Simulation summary

1. B1 Ge3 V5 in P6₃/mcm, no. 193, Ti at the vanadium position (Ti_V) (8-fold site), 1-in-20 replacement: r²SCAN near-Fermi-level density of states (DOS, window half-width ≈ 0.4 eV) 0.655 states/eV per atom
2. Ag1 Bi2 Na1 O16 W4 in Cm, no. 8: PBEsol (remark: doubtful: two programs disagree under PBEsol) m_h* (harmonic average over directions) 3.209 m₀